Relaxed structures from a DFT study of Cl substituting for Al at the coincidence interface of RuAl(110) with O-terminated α-quartz SiO2(0001)

They can include metastable forms and reference structures, such as a clean host or a free molecule. Learned potentials proposed many of the starting structures, and made any amorphous part.

A periodic cell (Al65ClO72Ru66Si30), relaxed in r2SCAN with the first 38 atoms held:
234
Lattice="0 8.4365 0 -14.9137 0 0 -0.4803 -0.4658 24.4985" pbc="T T T"
Si -7.204 1.386 21.048
Si -12.244 1.448 21.085
Si -4.684 5.603 21.059
Si -9.737 5.685 21.062
Si -2.287 1.564 21.209
Si -14.626 5.866 21.15
O -5.94 1.934 21.897
O -3.353 5.96 21.913
O -13.342 0.714 22.037
O -10.944 1.733 22.004
O -10.786 4.905 22.041
O -5.75 5.009 22.131
O -13.321 6.007 22.081
O -8.534 6.11 22.073
O -8.107 0.61 22.187
O -1.005 1.626 22.215
O -3.445 1.168 22.319
O -0.766 5.387 22.341
Al -2.356 5.418 23.339
Al -5.171 1.172 23.378
Al -14.395 1.254 23.397
Ru -10.044 3.383 23.498
Ru -6.549 3.363 23.513
Al -11.093 0.989 23.643
Al -8.234 5.227 23.639
Al -11.251 5.661 23.627
Ru -9.485 7.542 23.556
Ru -12.856 7.611 23.581
Ru -3.693 7.573 23.608
Al -8.305 1.555 23.715
Ru -0.801 3.388 23.709
Al -14.129 5.356 23.68
Ru -6.838 7.683 23.672
Al -2.236 1.227 23.808
Ru -3.743 3.349 23.796
Al -5.337 5.646 23.759
Ru -0.823 7.485 23.801
Ru -12.723 3.238 23.884
Ru -6.241 1.714 1.102
Ru -12.243 1.814 1.054
Ru -3.237 5.909 1.109
Ru -9.243 5.957 1.14
Ru -0.339 6.009 1.145
Ru -9.261 1.724 1.183
Ru -0.239 1.698 1.197
Ru -3.335 1.758 1.185
Al -7.768 3.84 1.161
Al -4.839 3.865 1.239
Ru -12.213 5.926 1.179
Ru -6.301 5.963 1.179
Al -10.737 8.049 1.162
Al -4.756 8.052 1.199
Al -1.735 3.816 1.289
Al -13.812 3.893 1.319
Al -10.634 3.872 1.311
Al -13.644 8.059 1.263
Al -7.779 8.065 1.258
Al -1.859 8.104 1.275
Al -13.677 1.721 3.327
Al -10.75 1.734 3.317
Al -7.735 1.714 3.293
Al -4.808 1.735 3.305
Al -1.781 1.722 3.298
Ru -12.224 3.838 3.337
Ru -9.218 3.82 3.339
Ru -6.284 3.846 3.279
Ru -3.283 3.828 3.301
Al -10.713 5.937 3.323
Al -4.746 5.94 3.261
Al -1.791 5.949 3.306
Al -13.715 5.952 3.317
Al -7.787 5.96 3.31
Ru -12.196 8.047 3.317
Ru -6.254 8.049 3.32
Ru -9.256 8.063 3.316
Ru -3.3 8.062 3.312
Ru -0.287 8.055 3.304
Ru -0.292 3.832 3.366
Ru -6.259 1.724 5.43
Ru -3.282 1.727 5.398
Ru -0.276 1.72 5.424
Al -10.773 3.827 5.41
Al -7.704 3.836 5.397
Al -4.775 3.834 5.366
Al -1.802 3.828 5.416
Ru -3.27 5.946 5.393
Ru -0.299 5.941 5.424
Ru -6.246 5.95 5.382
Al -13.738 8.041 5.4
Al -10.684 8.049 5.428
Al -7.771 8.056 5.433
Al -4.754 8.06 5.428
Al -1.78 8.059 5.396
Ru -12.219 1.69 5.481
Ru -9.241 1.743 5.47
Al -13.669 3.833 5.452
Ru -9.237 5.918 5.476
Ru -12.21 5.956 5.471
Al -7.716 1.686 7.53
Al -4.729 1.714 7.544
Al -1.801 1.728 7.466
Ru -9.219 3.822 7.522
Ru -6.264 3.834 7.53
Ru -3.315 3.842 7.473
Ru -0.288 3.825 7.5
Al -13.749 5.901 7.508
Al -1.776 5.948 7.543
Al -7.695 5.99 7.49
Al -4.742 5.965 7.459
Ru -12.258 8.035 7.549
Ru -3.214 8.046 7.512
Ru -6.235 8.057 7.522
Al -10.744 1.706 7.59
Al -13.713 1.751 7.566
Al -10.726 5.935 7.574
Ru -0.253 8.052 7.577
Ru -12.138 3.812 7.7
Ru -9.303 8.049 7.685
Al -1.828 3.923 9.433
Al -4.692 8.173 9.544
Al -4.717 3.727 9.584
Al -13.917 3.805 9.619
Ru -7.845 3.931 9.555
Ru -6.13 5.935 9.629
Ru -9.19 1.673 9.676
Ru -0.38 1.701 9.668
Ru -6.244 1.784 9.721
Ru -12.324 5.85 9.667
Ru -9.113 6.048 9.677
Ru -3.354 5.983 9.68
Ru -13.599 8.042 9.671
Al -1.766 7.983 9.665
Al -7.515 8.084 9.666
Ru -3.131 1.742 9.772
Ru -10.394 3.88 9.796
Ru -0.273 5.939 9.771
Ru -11.009 8.066 9.777
Ru -12.258 1.78 9.876
Ru -12.204 3.625 11.467
Ru -9.273 7.88 11.456
Al -7.678 2.52 11.593
Cl -4.764 5.52 11.567
Al -10.844 5.939 11.623
Al -1.484 2.567 11.733
Al -1.82 5.626 11.697
Al -14.064 1.105 11.771
Al -4.751 1.506 11.766
Al -7.525 5.816 11.756
Al -10.455 1.825 11.944
Al -13.616 6.296 11.926
O -2.241 4.006 12.626
O -5.027 0.029 12.653
O -7.433 4.239 12.672
O -13.534 4.647 12.846
O -14.48 8.008 12.767
O -8.993 2.454 12.941
O -11.972 6.666 12.946
O -10.454 0.401 13.047
O -14.902 2.373 12.958
O -4.493 2.668 13.037
O -1.834 6.668 13.069
O -7.185 6.934 13.051
Si -3.456 3.625 13.743
Si -6.07 7.899 13.716
Si -0.85 7.679 13.79
Si -14.073 3.501 13.863
Si -8.404 3.667 13.863
Si -11.278 7.778 13.933
O -1.691 0.534 14.305
O -6.923 0.689 14.385
O -9.549 4.673 14.378
O -4.189 4.895 14.386
O -12.41 0.162 14.739
O -12.92 2.733 14.732
O -2.67 2.88 14.94
O -15.01 4.319 14.89
O -10.282 7.074 15.002
O -5.264 7.194 14.959
O -7.562 3.114 15.112
O -15.073 7.002 15.083
Si -2.134 1.498 15.536
Si -12.366 1.5 15.644
Si -9.687 5.717 15.633
Si -4.609 5.873 15.595
Si -7.126 1.64 15.655
Si -14.727 5.621 15.815
O -10.852 1.766 16.161
O -13.173 5.692 16.237
O -8.234 5.909 16.294
O -0.828 1.845 16.409
O -3.252 6.159 16.447
O -3.261 0.865 16.509
O -5.759 1.788 16.491
O -8.32 1.09 16.598
O -5.696 5.192 16.599
O -10.691 5.131 16.758
O -13.279 1.217 16.939
O -0.733 5.471 17.114
Si -9.756 1.331 17.29
Si -4.586 1.153 17.392
Si -12.135 5.402 17.436
Si -7.11 5.406 17.355
Si -14.749 1.374 17.573
Si -2.263 5.602 17.59
O -5.046 -0.251 18.035
O -10.16 -0.055 18.025
O -7.54 4.018 18.074
O -2.691 4.13 18.08
O -0.368 -0.019 18.188
O -12.624 4.091 18.243
O -9.666 2.515 18.388
O -7.004 6.538 18.506
O -12.083 6.658 18.452
O -4.303 2.172 18.621
O -14.687 2.49 18.739
O -2.239 6.629 18.842
Si -8.612 3.466 19.163
Si -6.03 7.623 19.187
Si -11.117 7.745 19.166
Si -3.544 3.436 19.251
Si -13.646 3.551 19.372
Si -1.248 7.776 19.378
O -6.885 0.39 19.823
O -11.99 0.505 19.8
O -9.363 4.724 19.824
O -4.548 4.526 19.862
O -14.509 4.763 19.994
O -2.178 0.447 20.075
O -7.929 2.652 20.367
O -10.305 7.036 20.366
O -5.183 6.978 20.387
O -2.587 2.964 20.481
O -15.142 7.233 20.503
O -12.822 2.862 20.564

A periodic cell (Al65ClO72Ru66Si30), relaxed in r2SCAN with the first 38 atoms held:
234
Lattice="0 8.4365 0 -14.9137 0 0 -0.4803 -0.4658 24.4985" pbc="T T T"
Si -7.204 1.386 21.048
Si -12.244 1.448 21.085
Si -4.684 5.603 21.059
Si -9.737 5.685 21.062
Si -2.287 1.564 21.209
Si -14.626 5.866 21.15
O -5.94 1.934 21.897
O -3.353 5.96 21.913
O -13.342 0.714 22.037
O -10.944 1.733 22.004
O -10.786 4.905 22.041
O -5.75 5.009 22.131
O -13.321 6.007 22.081
O -8.534 6.11 22.073
O -8.107 0.61 22.187
O -1.005 1.626 22.215
O -3.445 1.168 22.319
O -0.766 5.387 22.341
Al -2.356 5.418 23.339
Al -5.171 1.172 23.378
Al -14.395 1.254 23.397
Ru -10.044 3.383 23.498
Ru -6.549 3.363 23.513
Al -11.093 0.989 23.643
Al -8.234 5.227 23.639
Al -11.251 5.661 23.627
Ru -9.485 7.542 23.556
Ru -12.856 7.611 23.581
Ru -3.693 7.573 23.608
Al -8.305 1.555 23.715
Ru -0.801 3.388 23.709
Al -14.129 5.356 23.68
Ru -6.838 7.683 23.672
Al -2.236 1.227 23.808
Ru -3.743 3.349 23.796
Al -5.337 5.646 23.759
Ru -0.823 7.485 23.801
Ru -12.723 3.238 23.884
Ru -6.25 1.718 1.1
Ru -12.256 1.818 1.054
Ru -3.247 5.911 1.109
Ru -9.255 5.96 1.137
Ru -0.349 6.012 1.144
Ru -9.273 1.73 1.18
Ru -0.25 1.702 1.198
Ru -3.344 1.763 1.181
Al -7.78 3.844 1.159
Al -4.852 3.87 1.238
Ru -12.226 5.93 1.179
Ru -6.311 5.968 1.175
Al -10.752 8.053 1.158
Al -4.765 8.056 1.194
Al -1.744 3.821 1.288
Al -13.826 3.897 1.321
Al -10.651 3.878 1.31
Al -13.657 8.063 1.259
Al -7.793 8.07 1.252
Al -1.87 8.107 1.271
Al -13.707 1.73 3.33
Al -10.779 1.745 3.31
Al -7.759 1.724 3.282
Al -4.826 1.744 3.299
Al -1.802 1.73 3.292
Ru -12.255 3.845 3.341
Ru -9.244 3.829 3.334
Ru -3.3 3.84 3.3
Ru -6.304 3.858 3.275
Al -10.744 5.944 3.316
Al -4.769 5.949 3.261
Al -13.74 5.959 3.317
Al -7.81 5.968 3.3
Al -1.81 5.958 3.307
Ru -12.223 8.057 3.313
Ru -9.286 8.071 3.303
Ru -6.28 8.056 3.305
Ru -3.318 8.067 3.303
Ru -0.309 8.06 3.299
Ru -0.318 3.844 3.373
Ru -6.296 1.741 5.407
Ru -3.307 1.734 5.383
Ru -0.315 1.736 5.426
Al -10.813 3.839 5.408
Al -7.743 3.849 5.389
Al -4.791 3.849 5.363
Al -1.842 3.844 5.432
Ru -0.331 5.949 5.438
Ru -6.281 5.96 5.377
Ru -3.297 5.966 5.396
Al -13.778 8.053 5.394
Al -10.727 8.062 5.417
Al -7.814 8.069 5.399
Al -4.794 8.071 5.402
Al -1.796 8.068 5.383
Ru -12.261 1.699 5.483
Ru -9.281 1.754 5.454
Al -13.709 3.842 5.468
Ru -9.283 5.934 5.452
Ru -12.254 5.97 5.471
Al -7.761 5.997 7.449
Al -4.779 5.977 7.45
Al -7.771 1.708 7.518
Al -4.79 1.746 7.505
Al -1.834 1.751 7.488
Ru -9.267 3.831 7.509
Ru -6.304 3.842 7.512
Ru -3.366 3.85 7.504
Ru -0.344 3.829 7.522
Al -13.796 5.911 7.525
Ru -6.309 8.084 7.477
Ru -3.256 8.074 7.465
Al -10.795 1.725 7.573
Al -13.767 1.767 7.579
Al -10.783 5.941 7.555
Al -1.826 5.946 7.555
Ru -12.299 8.051 7.554
Ru -0.291 8.074 7.578
Ru -12.191 3.83 7.707
Ru -9.356 8.062 7.659
Al -4.765 8.176 9.4
Al -1.886 3.931 9.531
Ru -7.862 3.961 9.535
Al -13.969 3.795 9.635
Al -4.813 3.841 9.639
Ru -6.265 5.97 9.567
Ru -9.203 6.052 9.608
Al -1.842 7.944 9.604
Ru -9.266 1.667 9.658
Ru -0.448 1.7 9.685
Ru -6.284 1.806 9.704
Ru -3.253 1.77 9.669
Ru -12.37 5.837 9.707
Ru -3.429 6.006 9.734
Ru -13.634 8.014 9.679
Ru -11.051 8.069 9.747
Al -7.573 8.122 9.656
Ru -10.426 3.869 9.797
Ru -0.322 5.941 9.77
Ru -12.312 1.773 9.865
Al -7.747 2.526 11.549
Ru -12.222 3.632 11.461
Ru -9.264 7.79 11.457
Cl -1.916 1.21 11.573
Al -10.834 5.911 11.648
Al -4.956 6.677 11.579
Al -4.878 1.538 11.71
Al -7.591 5.796 11.736
Al -14.065 1.069 11.836
Al -2.038 5.611 11.774
Al -10.48 1.777 11.914
Al -13.595 6.296 12.006
O -4.814 -0.108 12.591
O -2.431 4.133 12.617
O -7.514 4.208 12.653
O -14.439 7.897 12.76
O -9.022 2.389 12.93
O -13.481 4.649 12.873
O -6.378 6.553 12.937
O -10.42 0.34 13.013
O -4.563 2.581 13.042
O -11.941 6.646 12.98
O -14.393 2.182 13.137
O -1.851 6.717 13.096
Si -3.477 3.573 13.683
Si -0.799 7.631 13.835
Si -5.794 7.807 13.818
Si -13.852 3.451 13.932
Si -8.42 3.583 13.863
Si -11.239 7.758 13.955
O -6.849 0.477 14.336
O -4.313 4.807 14.378
O -1.552 0.479 14.45
O -9.526 4.578 14.465
O -12.334 0.207 14.742
O -2.701 2.827 14.906
O -12.6 2.89 14.856
O -7.508 2.953 15.028
O -14.861 4.204 14.951
O -10.232 7.031 15.009
O -14.984 6.881 15.062
O -4.978 7.242 15.08
Si -7.05 1.508 15.601
Si -2.06 1.525 15.564
Si -4.486 5.787 15.63
Si -12.235 1.537 15.671
Si -9.632 5.684 15.665
Si -14.612 5.533 15.829
O -10.709 1.677 16.189
O -13.055 5.671 16.238
O -8.139 5.89 16.246
O -5.661 1.682 16.379
O -3.082 6.002 16.397
O -0.785 1.945 16.454
O -3.15 0.864 16.58
O -8.204 0.963 16.589
O -5.611 5.233 16.664
O -13.213 1.263 16.927
O -10.584 5.15 16.853
O -0.586 5.406 17.161
Si -9.625 1.26 17.314
Si -4.515 1.141 17.386
Si -7.051 5.431 17.369
Si -12.06 5.406 17.471
Si -14.684 1.413 17.568
Si -2.123 5.544 17.605
O -4.988 -0.24 18.071
O -10.054 -0.093 18.087
O -7.481 4.051 18.098
O -2.586 4.104 18.144
O -15.215 0.012 18.18
O -12.55 4.109 18.297
O -9.536 2.479 18.367
O -6.995 6.586 18.495
O -12.054 6.686 18.459
O -4.33 2.225 18.578
O -14.619 2.495 18.763
O -2.166 6.645 18.792
Si -8.562 3.484 19.172
Si -6.008 7.647 19.195
Si -11.087 7.757 19.186
Si -3.536 3.447 19.253
Si -13.604 3.569 19.396
Si -1.2 7.804 19.354
O -6.879 0.415 19.807
O -11.964 0.534 19.784
O -4.537 4.558 19.836
O -9.359 4.728 19.814
O -14.497 4.769 19.995
O -2.15 0.465 20.054
O -7.906 2.683 20.397
O -10.316 7.045 20.406
O -5.197 6.987 20.41
O -2.626 2.964 20.511
O -15.128 7.241 20.502
O -12.807 2.882 20.608

A periodic cell (Al65ClO72Ru66Si30), relaxed in r2SCAN with the first 38 atoms held:
234
Lattice="0 8.4365 0 -14.9137 0 0 -0.4803 -0.4658 24.4985" pbc="T T T"
Si -7.204 1.386 21.048
Si -12.244 1.448 21.085
Si -4.684 5.603 21.059
Si -9.737 5.685 21.062
Si -2.287 1.564 21.209
Si -14.626 5.866 21.15
O -5.94 1.934 21.897
O -3.353 5.96 21.913
O -13.342 0.714 22.037
O -10.944 1.733 22.004
O -10.786 4.905 22.041
O -5.75 5.009 22.131
O -13.321 6.007 22.081
O -8.534 6.11 22.073
O -8.107 0.61 22.187
O -1.005 1.626 22.215
O -3.445 1.168 22.319
O -0.766 5.387 22.341
Al -2.356 5.418 23.339
Al -5.171 1.172 23.378
Al -14.395 1.254 23.397
Ru -10.044 3.383 23.498
Ru -6.549 3.363 23.513
Al -11.093 0.989 23.643
Al -8.234 5.227 23.639
Al -11.251 5.661 23.627
Ru -9.485 7.542 23.556
Ru -12.856 7.611 23.581
Ru -3.693 7.573 23.608
Al -8.305 1.555 23.715
Ru -0.801 3.388 23.709
Al -14.129 5.356 23.68
Ru -6.838 7.683 23.672
Al -2.236 1.227 23.808
Ru -3.743 3.349 23.796
Al -5.337 5.646 23.759
Ru -0.823 7.485 23.801
Ru -12.723 3.238 23.884
Ru -6.243 1.722 1.101
Ru -12.247 1.821 1.052
Ru -3.24 5.916 1.11
Ru -9.246 5.965 1.137
Ru -0.347 6.017 1.142
Ru -9.265 1.732 1.18
Ru -0.244 1.707 1.195
Ru -3.338 1.767 1.181
Al -7.771 3.846 1.159
Al -4.842 3.874 1.238
Ru -12.219 5.934 1.177
Ru -6.302 5.97 1.176
Al -10.743 8.055 1.155
Al -4.759 8.059 1.194
Al -1.74 3.825 1.287
Al -13.82 3.902 1.318
Al -10.638 3.882 1.308
Al -13.649 8.067 1.258
Al -7.779 8.074 1.252
Al -1.866 8.112 1.271
Al -13.69 1.739 3.321
Al -7.738 1.73 3.286
Al -1.794 1.738 3.291
Al -10.76 1.753 3.307
Al -4.813 1.752 3.297
Ru -9.224 3.837 3.335
Ru -3.289 3.847 3.3
Ru -12.236 3.855 3.33
Ru -6.289 3.864 3.275
Al -13.733 5.968 3.311
Al -10.728 5.953 3.313
Al -7.782 5.976 3.296
Al -4.755 5.956 3.27
Al -1.799 5.966 3.314
Ru -12.206 8.066 3.308
Ru -9.266 8.079 3.301
Ru -6.262 8.063 3.311
Ru -3.309 8.075 3.305
Ru -0.298 8.071 3.293
Ru -0.306 3.851 3.365
Ru -6.263 1.748 5.415
Ru -3.298 1.751 5.387
Ru -0.297 1.75 5.415
Al -13.693 3.853 5.443
Al -10.786 3.857 5.397
Al -7.702 3.855 5.387
Al -4.78 3.866 5.365
Al -1.822 3.859 5.424
Ru -9.239 5.948 5.435
Ru -6.26 5.974 5.396
Ru -3.28 5.975 5.405
Ru -0.308 5.965 5.439
Al -13.765 8.07 5.379
Al -10.698 8.068 5.411
Al -7.783 8.085 5.408
Al -4.769 8.079 5.421
Al -1.785 8.082 5.374
Ru -12.229 1.713 5.468
Ru -9.255 1.767 5.457
Ru -12.238 5.978 5.461
Al -1.818 1.773 7.448
Al -7.724 1.723 7.518
Al -13.754 1.775 7.54
Al -4.74 1.756 7.538
Ru -9.201 3.856 7.462
Ru -6.263 3.859 7.534
Ru -3.343 3.88 7.5
Ru -0.307 3.861 7.51
Al -10.716 5.951 7.508
Al -7.741 6.011 7.491
Al -4.752 6.004 7.479
Ru -12.295 8.068 7.506
Ru -6.272 8.098 7.5
Ru -3.209 8.086 7.488
Al -10.756 1.745 7.58
Al -13.748 5.929 7.552
Al -1.794 5.972 7.562
Ru -9.314 8.077 7.647
Ru -0.281 8.073 7.573
Ru -12.176 3.833 7.658
Al -4.703 8.197 9.423
Al -1.853 3.975 9.455
Al -13.927 3.846 9.617
Ru -7.854 3.921 9.557
Ru -12.211 5.842 9.625
Ru -6.221 5.97 9.607
Ru -9.222 6.059 9.605
Ru -9.173 1.65 9.666
Ru -0.423 1.733 9.652
Ru -6.224 1.799 9.722
Ru -10.439 3.807 9.682
Al -4.755 3.851 9.669
Ru -13.664 8.002 9.665
Al -1.793 8.016 9.683
Ru -11.098 8.091 9.672
Al -7.522 8.089 9.704
Ru -3.144 1.792 9.758
Ru -3.355 6.025 9.761
Ru -0.273 5.956 9.832
Ru -12.395 1.78 9.856
Ru -9.496 8.014 11.293
Ru -12.036 3.591 11.356
Al -7.646 2.466 11.596
Al -4.875 6.699 11.582
Al -4.695 1.53 11.715
Al -1.472 2.635 11.74
Al -14.154 1.093 11.762
Al -7.288 5.479 11.764
Al -1.975 5.674 11.772
Al -13.415 6.074 11.857
Al -10.469 1.797 12.045
Cl -9.46 5.863 12.27
O -4.796 -0.117 12.616
O -2.29 3.983 12.685
O -14.659 -0.209 12.832
O -7.282 4.001 12.806
O -13.309 4.472 12.781
O -14.915 2.437 12.932
O -10.52 0.294 13.038
O -8.95 2.321 12.973
O -6.322 6.497 12.956
O -12.287 6.765 12.996
O -4.476 2.544 13.123
O -1.869 6.665 13.182
Si -14.006 3.478 13.847
Si -3.472 3.574 13.795
Si -0.904 7.745 13.847
Si -5.787 7.781 13.819
Si -11.394 7.667 13.928
Si -8.329 3.467 13.959
O -4.241 4.895 14.324
O -6.876 0.405 14.354
O -1.824 0.556 14.372
O -9.46 4.383 14.624
O -12.921 2.677 14.761
O -14.918 4.429 14.775
O -12.354 0.119 14.877
O -10.342 6.872 14.91
O -7.428 2.862 15.133
O -2.724 2.926 15.074
O -4.96 7.268 15.101
O -15.097 7.083 15.151
Si -2.109 1.541 15.615
Si -4.501 5.809 15.636
Si -7.072 1.386 15.658
Si -12.318 1.487 15.699
Si -9.686 5.616 15.668
Si -14.663 5.677 15.781
O -10.789 1.781 16.17
O -13.107 5.732 16.208
O -8.215 5.93 16.28
O -0.725 1.878 16.367
O -5.695 1.524 16.459
O -3.13 5.99 16.451
O -8.3 0.888 16.572
O -5.677 5.208 16.576
O -3.13 0.892 16.689
O -10.657 5.126 16.866
O -13.204 1.262 17.029
O -0.617 5.389 17.107
Si -9.712 1.272 17.281
Si -7.091 5.43 17.346
Si -4.519 1.101 17.473
Si -12.135 5.409 17.455
Si -14.707 1.391 17.583
Si -2.131 5.515 17.619
O -10.183 -0.088 18.019
O -7.507 4.049 18.081
O -2.581 4.062 18.14
O -4.914 -0.292 18.165
O -15.263 -0.005 18.174
O -12.661 4.093 18.229
O -9.551 2.461 18.361
O -12.12 6.648 18.493
O -6.969 6.574 18.478
O -4.382 2.233 18.623
O -14.712 2.487 18.77
O -2.158 6.598 18.823
Si -8.577 3.472 19.162
Si -6.014 7.628 19.227
Si -11.133 7.734 19.175
Si -3.545 3.445 19.263
Si -13.659 3.551 19.377
Si -1.218 7.786 19.369
O -6.889 0.411 19.802
O -11.987 0.506 19.804
O -4.526 4.589 19.814
O -9.364 4.712 19.822
O -14.522 4.761 19.999
O -2.167 0.455 20.058
O -7.902 2.676 20.381
O -10.301 7.035 20.366
O -2.635 2.965 20.518
O -5.242 6.988 20.47
O -15.124 7.245 20.507
O -12.816 2.865 20.56

A periodic cell (Al65ClO72Ru66Si30), relaxed in r2SCAN with the first 38 atoms held:
234
Lattice="0 8.4365 0 -14.9137 0 0 -0.4803 -0.4658 24.4985" pbc="T T T"
Si -7.204 1.386 21.048
Si -12.244 1.448 21.085
Si -4.684 5.603 21.059
Si -9.737 5.685 21.062
Si -2.287 1.564 21.209
Si -14.626 5.866 21.15
O -5.94 1.934 21.897
O -3.353 5.96 21.913
O -13.342 0.714 22.037
O -10.944 1.733 22.004
O -10.786 4.905 22.041
O -5.75 5.009 22.131
O -13.321 6.007 22.081
O -8.534 6.11 22.073
O -8.107 0.61 22.187
O -1.005 1.626 22.215
O -3.445 1.168 22.319
O -0.766 5.387 22.341
Al -2.356 5.418 23.339
Al -5.171 1.172 23.378
Al -14.395 1.254 23.397
Ru -10.044 3.383 23.498
Ru -6.549 3.363 23.513
Al -11.093 0.989 23.643
Al -8.234 5.227 23.639
Al -11.251 5.661 23.627
Ru -9.485 7.542 23.556
Ru -12.856 7.611 23.581
Ru -3.693 7.573 23.608
Al -8.305 1.555 23.715
Ru -0.801 3.388 23.709
Al -14.129 5.356 23.68
Ru -6.838 7.683 23.672
Al -2.236 1.227 23.808
Ru -3.743 3.349 23.796
Al -5.337 5.646 23.759
Ru -0.823 7.485 23.801
Ru -12.723 3.238 23.884
Ru -6.243 1.717 1.103
Ru -12.248 1.815 1.055
Ru -3.241 5.907 1.11
Ru -9.246 5.956 1.14
Ru -0.344 6.007 1.145
Ru -9.264 1.725 1.184
Ru -0.242 1.7 1.199
Ru -3.337 1.759 1.185
Al -7.771 3.84 1.164
Al -4.843 3.866 1.245
Ru -12.218 5.925 1.18
Ru -6.303 5.963 1.179
Al -10.742 8.049 1.159
Al -4.759 8.053 1.198
Al -1.74 3.816 1.293
Al -13.818 3.893 1.322
Al -10.638 3.872 1.315
Al -13.649 8.059 1.259
Al -7.782 8.066 1.255
Al -1.861 8.104 1.272
Al -13.684 1.723 3.335
Al -10.761 1.737 3.315
Al -7.74 1.715 3.292
Al -4.813 1.734 3.303
Al -1.788 1.722 3.301
Ru -12.234 3.838 3.342
Ru -9.222 3.821 3.346
Ru -6.293 3.849 3.289
Ru -3.29 3.828 3.31
Al -10.725 5.937 3.319
Al -4.753 5.94 3.269
Al -1.797 5.949 3.311
Al -13.73 5.952 3.316
Al -7.792 5.961 3.309
Ru -6.265 8.046 3.314
Ru -12.209 8.05 3.312
Ru -9.266 8.066 3.309
Ru -3.302 8.059 3.303
Ru -0.291 8.056 3.301
Ru -0.302 3.833 3.373
Ru -6.267 1.723 5.425
Ru -3.294 1.729 5.395
Ru -0.284 1.725 5.431
Al -10.779 3.832 5.419
Al -7.713 3.833 5.418
Al -4.789 3.839 5.384
Al -1.816 3.83 5.436
Ru -6.26 5.945 5.396
Ru -3.277 5.946 5.402
Ru -0.313 5.941 5.434
Al -13.753 8.043 5.4
Al -10.706 8.043 5.411
Al -7.794 8.054 5.409
Al -4.755 8.054 5.404
Al -1.782 8.062 5.381
Ru -12.22 1.687 5.496
Ru -9.257 1.746 5.473
Al -13.681 3.829 5.46
Ru -9.252 5.919 5.46
Ru -12.234 5.952 5.462
Al -7.742 1.681 7.53
Al -4.744 1.727 7.546
Al -1.808 1.742 7.465
Ru -3.346 3.844 7.505
Ru -0.296 3.829 7.518
Al -13.761 5.903 7.52
Al -10.749 5.924 7.526
Al -7.732 5.962 7.47
Al -4.756 5.952 7.469
Ru -6.253 8.061 7.465
Ru -3.215 8.058 7.489
Al -10.747 1.714 7.636
Al -13.722 1.75 7.575
Ru -9.213 3.804 7.557
Ru -6.294 3.8 7.592
Al -1.8 5.943 7.561
Ru -12.266 8.031 7.555
Ru -9.338 8.062 7.646
Ru -0.271 8.052 7.583
Ru -12.141 3.807 7.708
Al -4.716 8.159 9.424
Al -1.847 3.943 9.45
Al -7.576 7.97 9.518
Ru -6.228 5.911 9.59
Ru -9.217 5.975 9.579
Ru -6.275 1.74 9.712
Ru -0.386 1.696 9.667
Al -13.946 3.811 9.652
Al -4.753 3.793 9.685
Ru -7.847 3.866 9.652
Ru -12.321 5.828 9.656
Ru -13.622 8.027 9.68
Al -1.808 7.996 9.681
Ru -9.12 1.624 9.806
Ru -3.152 1.757 9.76
Ru -10.42 3.824 9.804
Ru -3.393 5.992 9.756
Ru -0.304 5.96 9.776
Ru -11.026 8.044 9.752
Ru -12.284 1.754 9.897
Ru -9.202 7.754 11.439
Ru -12.282 3.669 11.455
Al -10.851 5.913 11.625
Al -4.926 6.629 11.596
Cl -7.607 1.267 11.668
Al -4.538 1.485 11.723
Al -1.507 2.554 11.713
Al -1.981 5.639 11.726
Al -7.592 5.797 11.742
Al -14.084 1.105 11.786
Al -13.622 6.318 11.945
Al -10.604 1.754 11.958
O -7.83 4.269 12.518
O -4.815 -0.113 12.606
O -2.291 3.959 12.638
O -13.61 4.676 12.839
O -14.492 7.991 12.789
O -6.311 6.486 12.936
O -10.364 0.258 12.971
O -14.936 2.373 12.97
O -11.962 6.628 12.973
O -4.539 2.584 13.071
O -9.877 2.721 13.183
O -1.808 6.612 13.152
Si -8.681 3.615 13.709
Si -3.491 3.573 13.742
Si -0.836 7.656 13.842
Si -5.805 7.778 13.818
Si -14.113 3.518 13.863
Si -11.244 7.751 13.937
O -1.7 0.51 14.335
O -4.217 4.891 14.323
O -6.915 0.349 14.38
O -9.45 4.789 14.526
O -12.375 0.234 14.631
O -12.938 2.77 14.712
O -7.656 2.856 14.744
O -15.025 4.335 14.917
O -2.718 2.864 14.964
O -15.042 7.014 15.147
O -10.304 7.135 15.102
O -4.942 7.26 15.074
Si -7.187 1.519 15.496
Si -12.36 1.53 15.598
Si -2.148 1.489 15.556
Si -4.493 5.81 15.63
Si -9.632 5.803 15.734
Si -14.668 5.617 15.846
O -10.873 1.784 16.173
O -13.099 5.667 16.213
O -5.804 1.727 16.326
O -0.85 1.859 16.423
O -3.113 5.997 16.439
O -8.175 6.063 16.383
O -3.283 0.864 16.52
O -8.348 1.037 16.513
O -5.663 5.214 16.585
O -13.296 1.194 16.87
O -10.612 5.208 16.885
O -0.609 5.443 17.193
Si -4.653 1.176 17.326
Si -9.754 1.318 17.259
Si -7.067 5.433 17.382
Si -12.101 5.423 17.464
Si -14.737 1.374 17.555
Si -2.149 5.535 17.641
O -5.079 -0.212 18.026
O -10.16 -0.06 18.017
O -7.537 4.024 18.031
O -2.597 4.078 18.141
O -15.268 -0.015 18.184
O -12.597 4.11 18.265
O -9.618 2.495 18.361
O -4.404 2.253 18.518
O -12.13 6.692 18.468
O -6.919 6.481 18.595
O -14.648 2.488 18.72
O -2.206 6.618 18.84
Si -8.593 3.469 19.142
Si -3.579 3.432 19.235
Si -5.996 7.634 19.218
Si -11.121 7.754 19.162
Si -13.631 3.558 19.375
Si -1.23 7.783 19.376
O -6.889 0.377 19.836
O -11.981 0.523 19.794
O -4.554 4.56 19.828
O -9.347 4.715 19.828
O -14.515 4.756 19.999
O -2.167 0.454 20.065
O -7.9 2.657 20.345
O -10.309 7.03 20.355
O -5.123 7.017 20.414
O -2.665 2.939 20.485
O -15.131 7.239 20.505
O -12.824 2.867 20.578
